Relaxed structures from a DFT study of Y on Rh's site at the 1/2⟨110⟩ edge dislocation in Rh (Fm-3m)

They can include metastable forms and reference structures, such as a clean host or a free molecule. Learned potentials proposed many of the starting structures, and made any amorphous part.

The defect in the dipole's cell (Rh743Y), relaxed in PBEsol with the first 500 atoms held:
744
Lattice="41.6992 0 0 0.0692 26.1953 2.3156 0 0 9.2623" pbc="T T T"
Rh 36.153 1.019 0.745
Rh 14 1.176 0.719
Rh 38.925 1.153 0.724
Rh 0.006 1.285 0.7
Rh 11.214 1.309 0.691
Rh 2.791 1.379 0.671
Rh 5.601 1.407 0.656
Rh 8.422 1.389 0.664
Rh 22.491 7.32 0.716
Rh 25.157 7.276 0.715
Rh 27.825 7.275 0.715
Rh 30.493 7.317 0.715
Rh 19.832 7.403 0.717
Rh 33.156 7.396 0.716
Rh 17.188 7.516 0.725
Rh 35.806 7.503 0.72
Rh 38.43 7.634 0.739
Rh 30.628 0.792 0.788
Rh 33.389 0.894 0.767
Rh 14.578 7.658 0.751
Rh 12.017 7.824 0.811
Rh 41.007 7.792 0.788
Rh 1.848 7.905 0.868
Rh 4.384 7.889 0.949
Rh 9.481 7.899 0.9
Rh 6.939 7.875 0.963
Rh 7.033 3.547 1.344
Rh 12.718 3.399 1.441
Rh 1.308 3.503 1.411
Rh 9.903 3.521 1.391
Rh 4.162 3.551 1.354
Rh 23.738 2.932 1.529
Rh 26.478 2.904 1.532
Rh 29.216 2.93 1.529
Rh 20.998 3.008 1.517
Rh 31.953 3.004 1.519
Rh 18.252 3.119 1.499
Rh 34.696 3.109 1.502
Rh 37.447 3.234 1.481
Rh 15.493 3.253 1.474
Rh 40.213 3.371 1.452
Rh 29.138 9.481 1.477
Rh 31.776 9.541 1.483
Rh 34.407 9.638 1.492
Rh 37.022 9.764 1.509
Rh 13.395 9.936 1.548
Rh 39.62 9.91 1.537
Rh 34.248 16.243 1.51
Rh 36.844 16.389 1.54
Rh 0.509 10.043 1.577
Rh 3.093 10.103 1.615
Rh 5.663 10.103 1.632
Rh 8.229 10.099 1.623
Rh 10.809 10.058 1.59
Rh 39.457 16.518 1.558
Rh 0.388 16.619 1.567
Rh 3.026 16.684 1.574
Rh 5.665 16.708 1.577
Rh 8.304 16.691 1.575
Rh 5.607 5.671 1.94
Rh 2.731 5.662 2.002
Rh 8.459 5.662 1.965
Rh 11.401 5.601 2.108
Rh 16.992 5.339 2.244
Rh 35.967 5.327 2.25
Rh 14.24 5.472 2.208
Rh 38.702 5.452 2.223
Rh 41.498 5.583 2.156
Rh 30.432 11.698 2.241
Rh 7.062 25.436 2.25
Rh 22.426 5.138 2.272
Rh 25.132 5.09 2.277
Rh 27.836 5.09 2.277
Rh 30.541 5.136 2.273
Rh 19.714 5.225 2.262
Rh 33.25 5.219 2.264
Rh 33.052 11.78 2.257
Rh 35.662 11.901 2.276
Rh 38.263 12.043 2.299
Rh 12.157 12.201 2.336
Rh 40.862 12.181 2.328
Rh 32.866 18.359 2.256
Rh 35.438 18.519 2.309
Rh 38.056 18.652 2.33
Rh 1.667 18.846 2.336
Rh 40.704 18.763 2.335
Rh 4.334 18.893 2.336
Rh 7.002 18.897 2.336
Rh 9.669 18.858 2.336
Rh 34.92 25 2.33
Rh 37.693 25.135 2.309
Rh 12.598 25.284 2.283
Rh 40.458 25.262 2.287
Rh 1.52 25.368 2.266
Rh 4.286 25.429 2.251
Rh 9.834 25.385 2.261
Rh 1.765 12.274 2.36
Rh 4.365 12.309 2.383
Rh 6.959 12.308 2.386
Rh 9.555 12.281 2.368
Rh 32.139 24.871 2.355
Rh 37.538 1.086 3.05
Rh 12.607 1.247 3.021
Rh 40.314 1.221 3.028
Rh 1.398 1.339 3
Rh 4.191 1.401 2.976
Rh 7.014 1.404 2.972
Rh 9.82 1.358 2.991
Rh 23.824 7.293 3.031
Rh 26.491 7.27 3.03
Rh 29.16 7.291 3.031
Rh 21.16 7.357 3.032
Rh 31.826 7.352 3.031
Rh 34.484 7.447 3.033
Rh 18.507 7.456 3.035
Rh 15.878 7.583 3.05
Rh 37.122 7.566 3.042
Rh 31.704 13.924 3.019
Rh 34.305 14.039 3.05
Rh 29.246 0.758 3.112
Rh 32.009 0.839 3.093
Rh 34.77 0.955 3.071
Rh 13.291 7.742 3.093
Rh 39.725 7.71 3.074
Rh 0.58 7.864 3.14
Rh 36.904 14.182 3.078
Rh 39.507 14.319 3.099
Rh 0.423 14.427 3.116
Rh 10.9 14.44 3.12
Rh 3.044 14.491 3.131
Rh 5.663 14.512 3.139
Rh 8.281 14.496 3.134
Rh 36.52 20.767 3.131
Rh 39.245 20.887 3.111
Rh 0.26 20.987 3.099
Rh 2.967 21.057 3.092
Rh 5.671 21.086 3.089
Rh 8.376 21.067 3.091
Rh 3.115 7.908 3.229
Rh 10.748 7.88 3.169
Rh 33.753 20.635 3.176
Rh 5.66 7.875 3.282
Rh 8.213 7.888 3.255
Rh 2.727 3.541 3.696
Rh 5.598 3.55 3.658
Rh 8.47 3.543 3.677
Rh 11.318 3.47 3.736
Rh 25.108 2.911 3.847
Rh 27.847 2.91 3.847
Rh 22.369 2.965 3.84
Rh 30.584 2.962 3.841
Rh 19.627 3.06 3.824
Rh 33.324 3.054 3.827
Rh 16.875 3.184 3.803
Rh 36.07 3.17 3.808
Rh 14.108 3.325 3.774
Rh 38.828 3.302 3.783
Rh 41.604 3.441 3.75
Rh 27.818 9.467 3.79
Rh 30.457 9.506 3.795
Rh 33.093 9.586 3.803
Rh 35.717 9.698 3.815
Rh 38.323 9.835 3.837
Rh 14.689 9.859 3.846
Rh 32.954 16.171 3.806
Rh 35.545 16.317 3.842
Rh 1.567 23.199 3.843
Rh 9.782 23.215 3.841
Rh 4.304 23.256 3.836
Rh 7.043 23.263 3.835
Rh 12.102 10.006 3.884
Rh 40.914 9.983 3.872
Rh 1.802 10.084 3.913
Rh 4.38 10.106 3.942
Rh 6.945 10.101 3.946
Rh 9.517 10.087 3.924
Rh 38.149 16.457 3.866
Rh 40.77 16.573 3.879
Rh 1.706 16.656 3.886
Rh 4.346 16.701 3.892
Rh 6.985 16.704 3.892
Rh 9.623 16.667 3.887
Rh 32.239 22.713 3.938
Rh 35.018 22.852 3.903
Rh 37.778 22.985 3.877
Rh 40.526 23.104 3.858
Rh 9.921 5.642 4.338
Rh 4.181 5.672 4.271
Rh 7.027 5.668 4.258
Rh 1.252 5.631 4.398
Rh 15.623 5.404 4.545
Rh 12.839 5.542 4.488
Rh 40.089 5.519 4.515
Rh 23.779 5.109 4.591
Rh 26.484 5.084 4.593
Rh 29.188 5.107 4.591
Rh 21.071 5.178 4.583
Rh 31.895 5.173 4.585
Rh 18.355 5.279 4.57
Rh 34.607 5.27 4.573
Rh 37.33 5.388 4.554
Rh 31.743 11.733 4.564
Rh 34.359 11.836 4.581
Rh 36.964 11.971 4.602
Rh 39.562 12.115 4.629
Rh 34.145 18.441 4.602
Rh 36.742 18.589 4.638
Rh 39.378 18.711 4.65
Rh 36.308 25.068 4.635
Rh 39.076 25.2 4.614
Rh 0.14 25.319 4.592
Rh 11.216 25.34 4.587
Rh 2.901 25.405 4.573
Rh 5.673 25.44 4.565
Rh 8.449 25.417 4.569
Rh 0.464 12.235 4.659
Rh 10.856 12.248 4.668
Rh 3.066 12.298 4.689
Rh 5.662 12.311 4.703
Rh 8.256 12.3 4.695
Rh 0.334 18.808 4.651
Rh 3 18.874 4.652
Rh 5.669 18.9 4.652
Rh 8.336 18.883 4.652
Rh 30.748 24.82 4.686
Rh 33.53 24.933 4.658
Rh 0.006 1.285 5.331
Rh 11.214 1.309 5.322
Rh 2.791 1.379 5.302
Rh 5.601 1.407 5.287
Rh 8.422 1.389 5.295
Rh 22.491 7.32 5.347
Rh 25.157 7.276 5.346
Rh 27.825 7.275 5.346
Rh 30.493 7.317 5.347
Rh 19.832 7.403 5.348
Rh 33.156 7.396 5.347
Rh 30.628 0.792 5.419
Rh 33.389 0.894 5.398
Rh 36.153 1.019 5.376
Rh 14 1.176 5.35
Rh 38.925 1.153 5.355
Rh 17.188 7.516 5.356
Rh 35.806 7.503 5.351
Rh 38.43 7.634 5.37
Rh 14.578 7.658 5.382
Rh 12.017 7.824 5.443
Rh 41.007 7.792 5.419
Rh 33.005 13.975 5.351
Rh 35.604 14.11 5.38
Rh 38.204 14.253 5.405
Rh 40.813 14.378 5.423
Rh 1.733 14.465 5.44
Rh 9.59 14.474 5.443
Rh 37.885 20.829 5.435
Rh 40.603 20.94 5.42
Rh 1.614 21.026 5.41
Rh 9.729 21.04 5.409
Rh 4.32 21.077 5.406
Rh 7.023 21.083 5.405
Rh 1.848 7.905 5.5
Rh 9.481 7.899 5.531
Rh 4.354 14.506 5.452
Rh 6.972 14.509 5.454
Rh 32.336 20.574 5.542
Rh 35.145 20.702 5.464
Rh 4.384 7.889 5.58
Rh 6.939 7.875 5.594
Rh 1.308 3.503 6.042
Rh 7.033 3.547 5.975
Rh 9.903 3.521 6.022
Rh 4.162 3.551 5.985
Rh 20.998 3.008 6.148
Rh 18.252 3.119 6.13
Rh 34.696 3.109 6.133
Rh 37.447 3.234 6.112
Rh 15.493 3.252 6.105
Rh 12.718 3.399 6.072
Rh 40.213 3.371 6.083
Rh 29.138 9.481 6.108
Rh 31.776 9.541 6.114
Rh 34.407 9.638 6.123
Rh 37.022 9.764 6.14
Rh 34.248 16.243 6.141
Rh 5.673 23.266 6.15
Rh 23.738 2.932 6.16
Rh 26.478 2.904 6.163
Rh 29.216 2.93 6.161
Rh 31.953 3.004 6.15
Rh 13.395 9.936 6.179
Rh 39.62 9.91 6.169
Rh 0.509 10.043 6.208
Rh 3.093 10.103 6.246
Rh 10.809 10.058 6.221
Rh 36.844 16.389 6.171
Rh 39.457 16.518 6.189
Rh 0.388 16.619 6.198
Rh 3.026 16.684 6.205
Rh 5.665 16.708 6.208
Rh 8.304 16.691 6.206
Rh 33.633 22.782 6.235
Rh 36.4 22.92 6.205
Rh 39.153 23.047 6.183
Rh 0.198 23.155 6.166
Rh 2.935 23.233 6.154
Rh 8.413 23.245 6.153
Rh 11.152 23.174 6.163
Rh 5.663 10.103 6.263
Rh 8.229 10.099 6.254
Rh 2.731 5.662 6.633
Rh 5.607 5.671 6.571
Rh 8.459 5.662 6.597
Rh 11.401 5.601 6.739
Rh 14.24 5.472 6.839
Rh 41.498 5.583 6.787
Rh 22.426 5.138 6.903
Rh 25.132 5.09 6.908
Rh 27.836 5.09 6.908
Rh 30.541 5.136 6.904
Rh 19.714 5.225 6.893
Rh 33.25 5.219 6.895
Rh 16.992 5.339 6.875
Rh 35.967 5.327 6.881
Rh 38.702 5.452 6.854
Rh 30.432 11.698 6.872
Rh 33.052 11.78 6.888
Rh 35.662 11.901 6.907
Rh 38.263 12.043 6.93
Rh 32.866 18.359 6.887
Rh 35.438 18.519 6.94
Rh 37.693 25.135 6.94
Rh 12.598 25.284 6.914
Rh 40.458 25.262 6.919
Rh 1.52 25.368 6.897
Rh 4.286 25.429 6.883
Rh 7.062 25.436 6.881
Rh 9.834 25.385 6.892
Rh 12.157 12.201 6.967
Rh 40.862 12.181 6.959
Rh 1.765 12.274 6.991
Rh 4.365 12.309 7.014
Rh 6.959 12.308 7.017
Rh 9.555 12.281 6.999
Rh 38.056 18.652 6.961
Rh 1.667 18.846 6.967
Rh 40.704 18.763 6.967
Rh 4.334 18.893 6.967
Rh 7.002 18.897 6.967
Rh 9.669 18.858 6.967
Rh 32.139 24.871 6.986
Rh 34.92 25 6.961
Rh 1.398 1.339 7.631
Rh 4.191 1.401 7.607
Rh 7.014 1.404 7.603
Rh 9.82 1.358 7.622
Rh 31.704 13.924 7.65
Rh 29.246 0.758 7.742
Rh 32.009 0.839 7.724
Rh 34.77 0.955 7.702
Rh 37.538 1.086 7.681
Rh 12.607 1.247 7.652
Rh 40.314 1.221 7.659
Rh 23.824 7.293 7.662
Rh 26.491 7.27 7.661
Rh 29.16 7.291 7.662
Rh 21.16 7.357 7.663
Rh 31.826 7.352 7.662
Rh 34.484 7.447 7.663
Rh 18.507 7.456 7.666
Rh 15.878 7.583 7.681
Rh 37.122 7.566 7.673
Rh 13.291 7.742 7.723
Rh 39.725 7.71 7.705
Rh 34.305 14.039 7.682
Rh 36.904 14.182 7.709
Rh 39.507 14.319 7.73
Rh 0.423 14.427 7.747
Rh 39.245 20.887 7.742
Rh 0.26 20.987 7.73
Rh 2.967 21.057 7.723
Rh 5.671 21.086 7.721
Rh 8.376 21.067 7.722
Rh 0.58 7.864 7.771
Rh 10.748 7.88 7.8
Rh 10.9 14.44 7.751
Rh 3.044 14.491 7.762
Rh 5.663 14.512 7.77
Rh 8.281 14.496 7.765
Rh 33.753 20.635 7.808
Rh 36.52 20.767 7.763
Rh 3.115 7.909 7.86
Rh 5.66 7.875 7.913
Rh 8.213 7.888 7.885
Rh 2.727 3.541 8.327
Rh 5.598 3.55 8.288
Rh 8.47 3.543 8.308
Rh 16.874 3.183 8.434
Rh 36.07 3.17 8.439
Rh 14.108 3.325 8.405
Rh 38.828 3.302 8.414
Rh 41.604 3.441 8.381
Rh 11.318 3.469 8.366
Rh 27.818 9.467 8.421
Rh 30.457 9.506 8.426
Rh 33.093 9.586 8.434
Rh 35.717 9.698 8.446
Rh 32.954 16.171 8.437
Rh 25.108 2.911 8.478
Rh 27.847 2.91 8.478
Rh 22.369 2.965 8.471
Rh 30.584 2.962 8.472
Rh 19.627 3.06 8.455
Rh 33.324 3.054 8.457
Rh 38.323 9.835 8.468
Rh 14.689 9.859 8.477
Rh 12.102 10.006 8.515
Rh 40.914 9.983 8.503
Rh 1.802 10.084 8.544
Rh 35.545 16.317 8.473
Rh 38.149 16.457 8.497
Rh 40.77 16.573 8.51
Rh 1.706 16.656 8.517
Rh 4.346 16.701 8.523
Rh 6.985 16.704 8.523
Rh 9.623 16.667 8.518
Rh 35.018 22.852 8.534
Rh 37.778 22.985 8.508
Rh 40.526 23.104 8.489
Rh 1.567 23.199 8.474
Rh 9.782 23.215 8.472
Rh 4.304 23.256 8.467
Rh 7.043 23.263 8.466
Rh 4.38 10.106 8.573
Rh 6.945 10.101 8.577
Rh 9.517 10.087 8.555
Rh 32.239 22.713 8.569
Rh 4.181 5.672 8.902
Rh 7.027 5.668 8.889
Rh 1.251 5.631 9.029
Rh 9.921 5.642 8.969
Rh 12.839 5.542 9.119
Rh 40.089 5.519 9.145
Rh 23.779 5.109 9.221
Rh 26.484 5.084 9.224
Rh 29.188 5.107 9.222
Rh 21.071 5.178 9.214
Rh 31.895 5.173 9.216
Rh 18.355 5.279 9.201
Rh 34.607 5.27 9.204
Rh 15.623 5.404 9.176
Rh 37.33 5.388 9.185
Rh 31.743 11.733 9.195
Rh 34.359 11.836 9.212
Rh 36.964 11.971 9.233
Rh 34.145 18.441 9.233
Rh 39.076 25.2 9.245
Rh 0.14 25.319 9.223
Rh 11.216 25.34 9.218
Rh 2.901 25.405 9.204
Rh 5.673 25.44 9.196
Rh 8.449 25.417 9.2
Rh 39.562 12.115 9.259
Rh 0.464 12.235 9.29
Rh 10.856 12.248 9.299
Rh 3.066 12.298 9.32
Rh 5.662 12.311 9.334
Rh 8.256 12.3 9.326
Rh 36.742 18.589 9.269
Rh 39.378 18.711 9.28
Rh 0.334 18.808 9.282
Rh 3 18.874 9.282
Rh 5.669 18.9 9.283
Rh 8.336 18.883 9.282
Rh 30.748 24.82 9.317
Rh 33.53 24.933 9.288
Rh 36.308 25.068 9.266
Rh 33.005 13.975 9.982
Rh 35.604 14.11 10.011
Rh 38.204 14.253 10.035
Rh 1.614 21.026 10.041
Rh 9.729 21.04 10.04
Rh 4.32 21.078 10.036
Rh 7.023 21.083 10.036
Rh 40.813 14.378 10.054
Rh 1.733 14.465 10.071
Rh 4.354 14.506 10.083
Rh 6.972 14.509 10.085
Rh 9.59 14.474 10.074
Rh 35.145 20.702 10.095
Rh 37.885 20.829 10.066
Rh 40.603 20.94 10.051
Rh 32.336 20.574 10.173
Rh 36.4 22.92 10.836
Rh 39.153 23.047 10.813
Rh 0.198 23.155 10.796
Rh 2.935 23.233 10.785
Rh 8.413 23.245 10.784
Rh 11.152 23.174 10.794
Rh 5.673 23.266 10.781
Rh 33.633 22.782 10.866
Rh 16.776 1.036 0.745
Rh 25.093 0.747 0.803
Rh 27.866 0.74 0.802
Rh 22.317 0.802 0.787
Rh 19.548 0.902 0.768
Rh 29.08 16.063 1.431
Rh 21.224 9.545 1.484
Rh 23.86 9.482 1.477
Rh 26.499 9.461 1.474
Rh 18.596 9.645 1.496
Rh 15.986 9.78 1.516
Rh 21.354 16.104 1.484
Rh 31.662 16.115 1.468
Rh 18.776 16.252 1.502
Rh 16.171 16.4 1.535
Rh 13.562 16.532 1.556
Rh 10.938 16.632 1.567
Rh 25.24 18.303 2.086
Rh 27.797 18.281 2.097
Rh 22.577 11.699 2.24
Rh 25.195 11.663 2.229
Rh 27.812 11.661 2.229
Rh 22.707 18.244 2.216
Rh 30.332 18.26 2.169
Rh 19.957 11.781 2.258
Rh 17.349 11.911 2.278
Rh 14.752 12.061 2.304
Rh 20.112 18.368 2.297
Rh 17.563 18.527 2.311
Rh 14.956 18.668 2.333
Rh 12.321 18.78 2.335
Rh 18.14 25.019 2.335
Rh 15.367 25.155 2.308
Rh 23.742 24.808 2.388
Rh 26.554 24.773 2.399
Rh 29.358 24.786 2.384
Rh 20.938 24.88 2.358
Rh 15.39 1.105 3.048
Rh 21.31 13.909 3.032
Rh 23.911 13.874 2.99
Rh 26.506 13.859 2.977
Rh 29.102 13.868 2.989
Rh 18.71 14.043 3.049
Rh 26.479 0.735 3.119
Rh 20.933 0.847 3.092
Rh 23.701 0.766 3.111
Rh 18.166 0.964 3.071
Rh 16.112 14.192 3.076
Rh 13.511 14.335 3.1
Rh 16.523 20.784 3.146
Rh 13.794 20.907 3.115
Rh 11.082 21.005 3.099
Rh 19.286 20.653 3.219
Rh 22.237 20.543 3.323
Rh 30.875 20.53 3.304
Rh 25.129 20.513 3.409
Rh 27.961 20.499 3.411
Rh 25.228 16.068 3.732
Rh 27.795 16.063 3.734
Rh 22.542 9.508 3.796
Rh 25.18 9.467 3.79
Rh 19.909 9.589 3.805
Rh 17.289 9.71 3.819
Rh 22.652 16.078 3.771
Rh 30.37 16.079 3.763
Rh 20.061 16.171 3.807
Rh 17.467 16.318 3.836
Rh 14.868 16.469 3.863
Rh 12.251 16.588 3.878
Rh 20.826 22.719 3.939
Rh 18.027 22.87 3.921
Rh 15.271 23.004 3.882
Rh 12.522 23.125 3.857
Rh 26.55 22.627 4.024
Rh 29.412 22.626 3.993
Rh 23.691 22.651 3.996
Rh 23.987 18.287 4.431
Rh 26.525 18.296 4.392
Rh 29.067 18.264 4.44
Rh 23.887 11.675 4.549
Rh 26.503 11.658 4.543
Rh 29.122 11.674 4.549
Rh 21.417 18.304 4.508
Rh 31.599 18.293 4.532
Rh 21.266 11.738 4.564
Rh 18.651 11.841 4.583
Rh 16.048 11.981 4.604
Rh 13.454 12.136 4.635
Rh 18.831 18.439 4.589
Rh 16.262 18.598 4.636
Rh 13.644 18.727 4.648
Rh 16.751 25.086 4.639
Rh 13.98 25.222 4.612
Rh 10.995 18.824 4.651
Rh 22.33 24.832 4.685
Rh 25.142 24.781 4.71
Rh 27.958 24.77 4.709
Rh 19.542 24.939 4.662
Rh 22.612 13.891 5.324
Rh 25.211 13.865 5.293
Rh 27.805 13.859 5.295
Rh 30.404 13.888 5.317
Rh 25.092 0.747 5.433
Rh 27.866 0.741 5.432
Rh 22.317 0.801 5.419
Rh 19.55 0.902 5.398
Rh 16.781 1.033 5.374
Rh 20.007 13.977 5.353
Rh 17.406 14.111 5.375
Rh 14.811 14.266 5.404
Rh 12.205 14.393 5.425
Rh 15.158 20.847 5.444
Rh 12.438 20.959 5.421
Rh 17.912 20.714 5.49
Rh 20.788 20.585 5.592
Rh 23.705 20.537 5.675
Rh 26.543 20.503 5.736
Rh 29.403 20.504 5.692
Rh 26.512 16.067 6.047
Rh 21.224 9.545 6.114
Rh 23.861 9.481 6.108
Rh 26.498 9.463 6.105
Rh 18.596 9.644 6.126
Rh 15.987 9.781 6.147
Rh 21.359 16.129 6.107
Rh 23.944 16.07 6.064
Rh 29.081 16.064 6.061
Rh 31.663 16.115 6.099
Rh 18.759 16.229 6.136
Rh 16.17 16.396 6.168
Rh 13.561 16.532 6.186
Rh 10.937 16.632 6.198
Rh 19.441 22.779 6.246
Rh 16.653 22.932 6.213
Rh 13.897 23.067 6.184
Rh 25.124 22.639 6.331
Rh 27.982 22.622 6.332
Rh 22.247 22.708 6.262
Rh 30.835 22.656 6.278
Rh 22.71 18.304 6.722
Rh 25.243 18.294 6.711
Rh 27.8 18.286 6.72
Rh 20.125 18.33 6.8
Rh 30.333 18.261 6.801
Rh 22.575 11.695 6.872
Rh 25.194 11.664 6.86
Rh 27.813 11.659 6.859
Rh 19.959 11.776 6.888
Rh 17.349 11.91 6.91
Rh 14.751 12.059 6.934
Rh 17.575 18.521 6.932
Rh 15.367 25.153 6.94
Rh 14.959 18.666 6.954
Rh 12.322 18.779 6.966
Rh 23.736 24.804 7.017
Rh 26.551 24.772 7.027
Rh 29.358 24.786 7.015
Rh 20.934 24.886 6.991
Rh 18.149 25.007 6.962
Rh 21.31 13.928 7.649
Rh 23.92 13.852 7.617
Rh 26.512 13.853 7.607
Rh 29.104 13.866 7.619
Rh 20.933 0.846 7.725
Rh 23.704 0.768 7.744
Rh 18.163 0.967 7.703
Rh 15.392 1.103 7.677
Rh 18.697 14.01 7.673
Rh 16.107 14.19 7.707
Rh 13.51 14.334 7.731
Rh 13.798 20.906 7.745
Rh 11.084 21.005 7.73
Rh 26.484 0.741 7.752
Rh 19.338 20.621 7.842
Rh 16.531 20.777 7.78
Rh 30.879 20.53 7.935
Rh 22.348 20.667 7.897
Rh 25.12 20.507 8.05
Rh 27.964 20.501 8.039
Rh 22.541 9.509 8.427
Rh 25.18 9.466 8.421
Rh 19.909 9.59 8.437
Rh 20.048 16.131 8.426
Rh 22.657 16.07 8.38
Rh 25.234 16.054 8.361
Rh 27.799 16.058 8.364
Rh 30.371 16.079 8.395
Rh 17.288 9.707 8.451
Rh 17.464 16.311 8.465
Rh 14.865 16.466 8.492
Rh 12.25 16.588 8.509
Rh 18.047 22.855 8.537
Rh 15.274 23.001 8.512
Rh 12.523 23.125 8.488
Rh 29.415 22.625 8.624
Rh 20.837 22.724 8.582
Rh 26.549 22.629 8.655
Rh 23.74 22.682 8.651
Rh 24.016 18.254 9.05
Rh 26.544 18.294 9.024
Rh 29.063 18.264 9.07
Y 21.406 18.48 9.14
Rh 21.266 11.741 9.196
Rh 23.885 11.673 9.182
Rh 26.504 11.656 9.174
Rh 29.122 11.674 9.181
Rh 18.651 11.836 9.217
Rh 16.049 11.984 9.238
Rh 31.598 18.293 9.163
Rh 18.791 18.406 9.244
Rh 13.982 25.221 9.242
Rh 13.454 12.136 9.266
Rh 16.237 18.6 9.265
Rh 13.647 18.727 9.28
Rh 10.997 18.823 9.282
Rh 22.335 24.836 9.319
Rh 25.154 24.794 9.346
Rh 27.959 24.771 9.339
Rh 19.541 24.947 9.289
Rh 16.758 25.081 9.263
Rh 22.611 13.895 9.95
Rh 25.21 13.861 9.927
Rh 27.804 13.86 9.927
Rh 30.404 13.888 9.949
Rh 20.008 13.977 9.983
Rh 17.412 14.117 10.01
Rh 14.813 14.268 10.036
Rh 12.205 14.393 10.057
Rh 17.919 20.713 10.114
Rh 15.156 20.849 10.076
Rh 12.437 20.959 10.052
Rh 23.675 20.508 10.329
Rh 29.403 20.504 10.323
Rh 20.737 20.726 10.313
Rh 26.549 20.502 10.363
Rh 23.932 16.081 10.681
Rh 26.51 16.069 10.676
Rh 16.647 22.934 10.84
Rh 13.897 23.067 10.815
Rh 22.301 22.695 10.926
Rh 30.835 22.655 10.909
Rh 19.38 22.835 10.886
Rh 25.128 22.636 10.971
Rh 27.98 22.622 10.962
